| crystal | space group | case | method | result |
|---|---|---|---|---|
| BaCuSi | P4/nmm | - | DFT-HSE06 | DOS near EF (about ±0.2 eV) 0.415 states/eV per atom |
| Na₂ThF₆ | P3̄1m | neutral Na interstitial (Naᵢ), 27-atom cell | DFT-r2SCAN | displacement d_max of the most displaced host atom 0.191 Å |